{"compound": "LiGdOS", "space_group": "P4/nmm", "method": "r²SCAN", "mean atomic volume [Å^3/atom]": 16.0}
{"compound": "Hf2Co5ZnB2", "space_group": "P4/mbm, No. 127", "method": "r²SCAN", "number of 2p electrons per boron atom in filled states": 2.7, "B 2p-band center vs. EF (occupied states) [eV]": -4.50}
{"compound": "C22H30N4O6", "space_group": "P-1, No. 2", "method": "r2SCAN+rVV10", "hole effective mass along a [m₀]": 0.63}
{"compound": "Na2AgUSe4", "space_group": "P2/m, No. 10", "method": "r2SCAN+rVV10", "nearest-neighbour bond length d(U–Se) [Å]": 2.70, "nearest-neighbour bond length d(Ag–Se) [Å]": 2.74, "nearest-neighbour bond length d(Na–Se) [Å]": 2.93}